Computed values

When the (112̄0) face of hexagonal In₂Bi (P6̄m2) (10.9 Å thick layer) is calculated with PBE, the work function is 3.79 eV.
When the (010) face of orthorhombic TaNb₃Ru₄ (Cmmm) (18.0 Å thick layer) is calculated with PBE, the work function is 4.37 eV.
We ran r2SCAN on a (110) surface slab of CoFe (around 10 angstroms thick, outermost iron swapped out for platinum) and found that its work function is 5.22 eV.
We ran PBEsol on the (100) surface of ZrTiSi2 (Pmn21) (5.6 Å film) and found that its work function is 3.71 eV.
When a 2D slab of BaSrHf₂Se₁₂ is calculated with MS2 (remark: doubtful), the work function is 5.69 eV.
When the (010) surface of TiSi (Cmmm) (10.3 Å film) is calculated with PBEsol, the work function is 3.73 eV.
We ran PBE on the (111) face of face-centered cubic Co (10.2 Å thick layer) and found that its work function is 5.00 eV. Experimentally, Co (fcc, Fm-3m) has a work function of 5 eV.
We ran PBEsol on a (010) surface slab of TiMo (approximately 12 Å thick, {110} in cubic notation, with nickel replacing the outermost titanium) (remark: doubtful) and found that its work function is 4.27 eV.